crystal	symmetry	system	method	remark	result
solid Ni(C4H7N2O2)2 (C4H7N2O2 has SMILES CC(=N[O-])C(C)=NO)	-	molecular crystal, space group C2/c	rev-vdW-DF2	the crystal has an imaginary mode	density ρ 1.800 g cm⁻³; lattice constant along the unique axis 16.478 Å
w-Al₀.₈₃Sc₀.₁₇N:Ga with Ga at 16.7% of cation sites	-	unstressed, disorder represented by a single Al₃₂Sc₈Ga₈N₄₈ quasirandom cell	r2SCAN+rVV10	-	theoretical density 3.820 g cm⁻³; effective polar optical phonon frequency in the plane normal to c 622 1/cm; effective polar phonon frequency (∥ c) 544 1/cm
wurtzite AlN with Zn on 25% of the cation sites and Ge on 25% of the cation sites	-	stress-free, one quasi-random Al24Zn12Ge12N48 cell	r2SCAN+rVV10	-	theoretical density 4.726 g cm⁻³; effective polar optical phonon frequency in the plane normal to c 583 1/cm; effective polar phonon frequency (∥ c) 561 1/cm
In-doped m-HfO₂ (P21/c), 6.25 cat% In, with 1.56% compensating O vacancies	-	coherent with the (001) plane of the polar phase at 0% biaxial strain, in its own most stable orientation, one SQS supercell (Hf₃₀In₂O₆₃)	r2SCAN+rVV10	-	theoretical density 10.004 g cm⁻³; effective frequency of the polar phonons 345 1/cm
trigonal ditantalum nitride	P3̄m1, no. 164	randomly distributed substitutional Ti on Ta sites, concentration 18% on the tantalum sublattice, 12.1 per 100 sites overall	DFT (PBEsol)	-	calculated density 14.0 g cm⁻³; volume change relative to the perfect crystal with the same number of lattice sites (uncertainty at least 0.5 percentage points) -1.6 %
wurtzite AlN co-doped with Zn (8.33% of cation sites) and Ti (8.33% of cation sites)	-	(0001) layer biaxially strained by 0%, one Al₄₀Zn₄Ti₄N₄₈ quasirandom cell, no configurational averaging	r2SCAN+rVV10	-	theoretical density 3.587 g cm⁻³; effective polar optical phonon frequency in the plane normal to c 644 1/cm; effective polar phonon frequency (∥ c) 555 1/cm
w-Al₀.₆₇Sc₀.₃₃N:B with B at 16.7% of cation sites	-	(0001) layer biaxially strained by -2%, one Al₂₄Sc₁₆B₈N₄₈ quasirandom cell, no configurational averaging	r2SCAN+rVV10	-	theoretical density 3.446 g cm⁻³; effective polar optical phonon frequency in the plane normal to c 596 1/cm; effective polar phonon frequency (∥ c) 452 1/cm
solid Ru(C6H5O)(C5H5) (C6H5O has SMILES [O-]C=C1C=CC=C1)	-	molecular crystal, space group P212121, 4 formula units per primitive cell, hypothetical packing copied from the Fe analogue	rev-vdW-DF2	-	density ρ 1.957 g cm⁻³; minimum lattice parameter, min(a, b, c) 7.825 Å; lattice constant along the cell axis of intermediate length 10.551 Å; length of the longest crystallographic axis 10.659 Å; wavenumber of the lowest-lying optical phonon at the Brillouin zone center 34 1/cm
w-AlN:Sc with Sc at 20.8% of cation sites	-	unstressed, disorder represented by a single Al₃₈Sc₁₀N₄₈ quasirandom cell	r2SCAN+rVV10	-	theoretical density 3.351 g cm⁻³; effective polar optical phonon frequency in the plane normal to c 635 1/cm; effective polar phonon frequency (∥ c) 537 1/cm
La/P co-substituted Hf₀.₅Zr₀.₅O₂ (monoclinic, P21/c) with cation fractions of 6.25% and 6.25%, respectively	-	unstressed, disorder represented by a single Hf₁₄Zr₁₄La₂P₂O₆₄ quasirandom cell	r2SCAN+rVV10	-	theoretical density 7.476 g cm⁻³; effective frequency of the polar phonons 326 1/cm
monoclinic (P21/c) Hf0.5Zr0.5O2 with Ca on 6.25% of the cation sites and Nb on 12.5% of the cation sites	-	stress-free, one quasi-random Hf13Zr13Nb4Ca2O64 cell	r2SCAN+rVV10	-	theoretical density 7.482 g cm⁻³; effective frequency of the polar phonons 340 1/cm
SiH₃I as a crystalline solid	-	4 formula units per primitive cell of the P21/c molecular crystal	rev-vdW-DF2	-	density ρ 2.748 g cm⁻³; lattice constant along the unique axis 8.287 Å; wavenumber of the lowest-lying optical phonon at the Brillouin zone center 27 1/cm
tetragonal (P42/nmc) Hf0.5Zr0.5O2 with Al on 6.25% of the cation sites, compensating vacancies on 1.56% of the O sites and uncompensated vacancies on 3.12% of the O sites	-	stress-free, one quasi-random Hf15Zr15Al2O61 cell	r2SCAN+rVV10	-	theoretical density 8.027 g cm⁻³
polar orthorhombic (Pca21) HfO₂ with Er on 6.25% of the cation sites and compensating vacancies on 1.56% of the O sites	-	(111) layer biaxially strained by -2%, one Hf₃₀Er₂O₆₃ quasirandom cell, no configurational averaging	r2SCAN+rVV10	-	theoretical density 10.621 g cm⁻³; effective frequency of the polar phonons 318 1/cm
polar orthorhombic Hf₀.₅Zr₀.₅O₂ (S.G. 29, Pca21), 4.69% O site vacancies, uncompensated	-	unstressed, disorder represented by a single Hf₁₆Zr₁₆O₆₁ quasirandom cell	r2SCAN+rVV10	-	theoretical density 8.250 g cm⁻³; effective frequency of the polar phonons 317 1/cm
cubic tantalum metal	Im3̄m, no. 229	N atoms dispersed at random in the lattice interstices, N_defects/N_sites = 3.0/100	DFT (PBEsol)	-	calculated density 17.0 g cm⁻³; volume change relative to the perfect crystal with the same number of lattice sites (uncertainty at least 0.5 percentage points) 1.1 %
wurtzite AlN co-doped with Mg (25% of cation sites) and Si (25% of cation sites)	-	unstressed, disorder represented by a single Al₂₄Mg₁₂Si₁₂N₄₈ quasirandom cell	r2SCAN+rVV10	-	theoretical density 3.203 g cm⁻³; effective polar optical phonon frequency in the plane normal to c 641 1/cm; effective polar phonon frequency (∥ c) 599 1/cm
hexagonal titanium	P6₃/mmc, no. 194	randomly distributed substitutional Al on Ti sites, N_defects/N_sites = 6.2/100	DFT (PBEsol)	-	calculated density 4.66 g cm⁻³; volume change relative to the perfect crystal with the same number of lattice sites (uncertainty at least 0.5 percentage points) -0.7 %
polar orthorhombic (Pca21) HfO₂ with Gd on 6.25% of the cation sites and compensating vacancies on 1.56% of the O sites	-	unstressed, disorder represented by a single Hf₃₀Gd₂O₆₃ quasirandom cell	r2SCAN+rVV10	-	theoretical density 10.325 g cm⁻³; effective frequency of the polar phonons 303 1/cm
tetragonal (P42/nmc) ZrO2 with uncompensated vacancies on 1.56% of the O sites	-	clamped to the polar phase's (001) plane at -2% biaxial strain, in its own lowest orientation, Zr32O63 cell	r2SCAN+rVV10	-	theoretical density 6.217 g cm⁻³; effective frequency of the polar phonons 241 1/cm
solid Os(C6H8)(C6H6) (C6H8 has SMILES C1=CCCC=C1)	-	molecular crystal, space group P212121, 4 formula units per primitive cell, hypothetical packing copied from the Ru analogue	rev-vdW-DF2	-	density ρ 2.506 g cm⁻³; minimum lattice parameter, min(a, b, c) 5.883 Å; lattice constant along the cell axis of intermediate length 7.939 Å; length of the longest crystallographic axis 19.773 Å
ferroelectric orthorhombic phase of HfO₂ with 50% Zr on cation sites, the dopants filling neighbouring cation layers perpendicular to [010] one after another	-	Hf₁₆Zr₁₆O₆₄ supercell, zero stress	r2SCAN+rVV10	-	theoretical density 8.273 g cm⁻³; effective frequency of the polar phonons 309 1/cm
polar orthorhombic (Pca21) Hf0.5Zr0.5O2	-	(111) film at -2% biaxial strain, one quasi-random Hf16Zr16O64 cell	r2SCAN+rVV10	-	theoretical density 8.469 g cm⁻³; effective frequency of the polar phonons 324 1/cm
tetragonal (P42/nmc) ZrO2 with Y on 6.25% of the cation sites and compensating vacancies on 1.56% of the O sites, with the dopants filling adjacent cation planes in turn, normal to the polar phase's c axis	-	stress-free, Zr30Y2O63 cell	r2SCAN+rVV10	-	theoretical density 6.040 g cm⁻³; effective frequency of the polar phonons 228 1/cm
w-ZnO:Mg with Mg at 50% of cation sites	-	unstressed, disorder represented by a single Zn₂₄Mg₂₄O₄₈ quasirandom cell	r2SCAN+rVV10	-	theoretical density 4.311 g cm⁻³; effective polar optical phonon frequency in the plane normal to c 463 1/cm; effective polar phonon frequency (∥ c) 419 1/cm
polar orthorhombic (Pca21) Hf0.5Zr0.5O2 with Si on 6.25% of the cation sites	-	(111) film at -2% biaxial strain, one quasi-random Hf15Zr15Si2O64 cell	r2SCAN+rVV10	-	theoretical density 8.119 g cm⁻³; effective frequency of the polar phonons 283 1/cm
orthorhombic titanium monosilicide	Pnma, no. 62	randomly distributed substitutional Ti on Si sites, concentration 12% on the silicon sublattice, 6.2 per 100 sites overall	DFT (PBEsol)	-	calculated density 4.38 g cm⁻³; volume change relative to the perfect crystal with the same number of lattice sites (uncertainty at least 0.5 percentage points) 2.4 %
polar orthorhombic (Pca21) ZrO2 with Ga on 12.5% of the cation sites and compensating vacancies on 3.12% of the O sites	-	(111) film at +2% biaxial strain, one quasi-random Zr28Ga4O62 cell	r2SCAN+rVV10	the polar phase is strongly distorted	theoretical density 5.783 g cm⁻³; effective frequency of the polar phonons 262 1/cm
Al-doped m-HfO₂ (P21/c), 12.5 cat% Al, with 3.12% compensating O vacancies	-	unstressed, disorder represented by a single Hf₂₈Al₄O₆₂ quasirandom cell	r2SCAN+rVV10	-	theoretical density 9.526 g cm⁻³; effective frequency of the polar phonons 343 1/cm
tetragonal (P42/nmc) ZrO2 with uncompensated vacancies on 3.12% of the O sites	-	clamped to the polar phase's (111) plane at 0% biaxial strain, in its own lowest orientation, Zr32O62 cell	r2SCAN+rVV10	-	theoretical density 6.055 g cm⁻³; effective frequency of the polar phonons 213 1/cm
Y- and F-doped o-HfO₂ (Pca2₁), Y on 12.5% of cation sites and F on 6.25% of anion sites	-	unstressed, disorder represented by a single Hf₂₈Y₄O₆₀F₄ quasirandom cell	r2SCAN+rVV10	-	theoretical density 9.764 g cm⁻³; effective frequency of the polar phonons 304 1/cm
Mg-doped m-HfO₂ (P21/c), 3.12 cat% Mg, with 1.56% compensating O vacancies	-	coherent with the (111) plane of the polar phase at -2% biaxial strain, in its own most stable orientation, one SQS supercell (Hf₃₁MgO₆₃)	r2SCAN+rVV10	the monoclinic phase is strongly distorted	theoretical density 9.997 g cm⁻³; effective frequency of the polar phonons 311 1/cm